Calculated properties

compound & space group & case & theory & result & experiment \\
\hline
TiMnGeO6 & Pmn21, orthorhombic & - & r²SCAN+U & ρ_calc 5.18 g/cm^3; E_hull (compound itself excluded from the hull) 7 meV atom⁻¹ & - \\
Au5Se2 & P21/m, monoclinic & no spin & r²SCAN+rVV10 & ρ_calc 13.04 g/cm^3; cohesive energy 3.48 eV atom⁻¹; D(E_F) 0.196 per eV per atom & - \\
CsFeP2O7 & P21/c & - & r²SCAN+U & ρ_calc 3.83 g/cm^3; E_hull (compound itself excluded from the hull) -36 meV atom⁻¹ & - \\
ScAg2SbO5 & P3, trigonal & - & r²SCAN+rVV10 & ρ_calc 6.38 g/cm^3; E_hull (compound itself excluded from the hull) 39 meV atom⁻¹; cohesive energy 4.83 eV atom⁻¹ & - \\
AlPtHfLi & P63mc, hexagonal & - & DFT (r2SCAN) & ρ_calc 10.21 g/cm^3; E_hull (compound itself excluded from the hull) 202 meV atom⁻¹; cohesive energy 5.07 eV atom⁻¹; D(E_F) 0.36 per eV per atom & - \\
orthorhombic perovskite ScYO3 & - & - & DFT (r2SCAN) & ρ_calc 4.93 g/cm^3; E_hull (compound itself excluded from the hull) 15 meV atom⁻¹; cohesive energy 7.19 eV atom⁻¹ & density = 4.931 g/cm³ (perovskite, from unit-cell volume) \\
TaS3 & P-1, triclinic & - & r²SCAN+rVV10 & ρ_calc 6.06 g/cm^3; cohesive energy 5.28 eV atom⁻¹ & TaS3 (phase not stated): density = 5.959 g/cm³ (x-ray) \\
ZnFe2GeN4 & Pc & - & DFT (r2SCAN) & ρ_calc 5.59 g/cm^3; E_hull (compound itself excluded from the hull) 52 meV atom⁻¹; cohesive energy 4.42 eV atom⁻¹ & - \\
V2O5 & C2/c, monoclinic & - & r²SCAN+rVV10 & ρ_calc 3.15 g/cm^3; cohesive energy 5.91 eV atom⁻¹ & V2O5 (Pmmn): cohesive energy = 5.6292 eV per atom (0 K); V2O5 (α, Pmmn): density = 3.4 g/cm³ \\
YFeSc2O6 & Ibca & - & r²SCAN+U & ρ_calc 4.47 g/cm^3; E_hull (compound itself excluded from the hull) 84 meV atom⁻¹ & - \\
MgSc2TaS6 & Imma & - & r²SCAN+rVV10 & ρ_calc 3.84 g/cm^3; E_hull (compound itself excluded from the hull) 45 meV atom⁻¹; cohesive energy 5.47 eV atom⁻¹ & - \\
Zn2O & P-4m2 & - & DFT (r2SCAN) & ρ_calc 6.40 g/cm^3; E_hull (compound itself excluded from the hull) 38 meV atom⁻¹; cohesive energy 2.98 eV atom⁻¹; D(E_F) 0.08 per eV per atom & - \\
AlZnN & P1, triclinic & - & DFT (r2SCAN) & ρ_calc 4.88 g/cm^3; E_hull (compound itself excluded from the hull) 51 meV atom⁻¹; cohesive energy 4.32 eV atom⁻¹; D(E_F) 0.09 per eV per atom & - \\
Fe2NaSbO6 & Pbcm, orthorhombic & - & r²SCAN+U & ρ_calc 5.02 g/cm^3; E_hull (compound itself excluded from the hull) 73 meV atom⁻¹ & - \\
Mn2GeSe5 & P-1, triclinic & - & r²SCAN+rVV10 & ρ_calc 5.41 g/cm^3; E_hull (compound itself excluded from the hull) 69 meV atom⁻¹; cohesive energy 3.60 eV atom⁻¹; D(E_F) 0.35 per eV per atom & - \\
RuTiS3 & R3c, rhombohedral & - & r²SCAN+rVV10 & ρ_calc 4.90 g/cm^3; E_hull (compound itself excluded from the hull) 50 meV atom⁻¹; cohesive energy 5.29 eV atom⁻¹ & - \\
VBSeS3 & P-1, triclinic & - & r²SCAN+rVV10 & ρ_calc 3.32 g/cm^3; E_hull (compound itself excluded from the hull) 129 meV atom⁻¹; cohesive energy 4.45 eV atom⁻¹ & - \\
V2RuAg & P4/nmm & - & DFT (r2SCAN) & ρ_calc 9.04 g/cm^3; E_hull (compound itself excluded from the hull) 28 meV atom⁻¹; cohesive energy 4.88 eV atom⁻¹; D(E_F) 0.57 per eV per atom & - \\
In2CuSi2N5 & Cmc21, orthorhombic & - & DFT (r2SCAN) & ρ_calc 5.62 g/cm^3; E_hull (compound itself excluded from the hull) 61 meV atom⁻¹; cohesive energy 4.78 eV atom⁻¹ & - \\
TiNb2O5 & P-1 & - & r²SCAN+U & ρ_calc 5.54 g/cm^3 & - \\
2H-CrS2 & P63/mmc, hexagonal & - & DFT (r2SCAN) & ρ_calc 3.59 g/cm^3; E_hull (compound itself excluded from the hull) 190 meV atom⁻¹; cohesive energy 3.80 eV atom⁻¹ & - \\
In2Ge2Te5 & Pm, monoclinic & - & r²SCAN+rVV10 & ρ_calc 5.14 g/cm^3; E_hull (compound itself excluded from the hull) 97 meV atom⁻¹; cohesive energy 3.06 eV atom⁻¹; D(E_F) 0.10 per eV per atom & - \\
MgHf3Mo & C2/m & - & DFT (r2SCAN) & ρ_calc 10.47 g/cm^3; E_hull (compound itself excluded from the hull) 47 meV atom⁻¹; cohesive energy 5.29 eV atom⁻¹; D(E_F) 0.79 per eV per atom & - \\
Li5AsO & C2/c, monoclinic & - & r²SCAN+rVV10 & ρ_calc 2.41 g/cm^3; E_hull (compound itself excluded from the hull) 34 meV atom⁻¹; cohesive energy 3.29 eV atom⁻¹ & - \\